DFT results

Within r2SCAN, a Pt atom (bonded to 9 Pt at 2.67 to 2.92 Å and 1 Hf at 3.44 Å; in the electrode's outer plane) in a stack of amorphous HfO2 sandwiched between two Pt(111) electrodes (remark: one small model of the interface; the stack has a lower, rebuilt form) is found to have a Bader charge of Pt (ground state) of -0.13 e.